Computed values

α-cristobalite SiO2(101) with 4.9 NH2 per nm², etch step (*O)SiF3 + Cl2(g) → *OCl + SiClF3(g) (Cl2 breaking the last Si-O back bond; once the site has reacted with 2 HF), 1.63 nm² cell
functional: r2SCAN+rVV10
remark: the surface is metastable, as it has a lower form
length of the new O-Cl bond in the product: 1.68 Å